Within r²SCAN+rVV10, Zr2S3Se (space group C2/m) is found to have an energy of formation of -1.79 eV per atom. Hf2NbB6 (space group P6/mmm) was studied in HSE06, where its energy of formation equals -1.01 eV per atom. FeCoPBr (space group Pmm2) was studied in LDA (remark: doubtful: it includes the strain energy of another functional's geometry), where its energy of formation equals -0.20 eV per atom. Ta3S4 (space group P63/m) was studied in r²SCAN, where its energy of formation equals -1.14 eV per atom. Within rev-vdW-DF2, MoW2VSe5Te3 (space group Pm) is found to have an energy of formation of -0.43 eV per atom. alpha-Y2NCl3 was studied in r²SCAN+D3(BJ)-ATM, where its energy of formation equals -2.53 eV per atom. Within SCAN+rVV10, Ba4Au3 (space group R-3m) (remark: doubtful: it includes the strain energy of another functional's geometry) is found to have an energy of formation of -0.77 eV per atom. Within r²SCAN, HfGeO4 (space group Cmmm) is found to have an energy of formation of -2.80 eV per atom. Within HSE06, MnFeAl2 (space group Fm-3m) (remark: doubtful: it includes the strain energy of another functional's geometry) is found to have an energy of formation of 0.03 eV per atom. SnPbSi4CGe5 (space group R3) was studied in GGA-PBEsol, where its energy of formation equals 0.29 eV per atom. Within GGA-PBEsol, HfAuIn (space group I4/mmm) is found to have an energy of formation of -0.37 eV per atom. Within r²SCAN+D3(BJ)-ATM, Ti2Pd2Ag (space group P4/mbm) is found to have an energy of formation of -0.37 eV per atom. pyrite-type PtO2 was studied in SevenNet-l3i5 (machine-learned potential), where its energy of formation equals -0.41 eV per atom. Experiment gives PtO2 (phase not stated) a formation enthalpy of -133.3 kJ/mol. Within SevenNet-0 (machine-learned potential), ScAgGa (space group Immm) is found to have an energy of formation of -0.42 eV per atom. Within HSE06, Pt3Cu4 (space group R3) is found to have an energy of formation of -0.15 eV per atom. In3As2P (space group Cmc2_1) was studied in r²SCAN, where its energy of formation equals -0.38 eV per atom.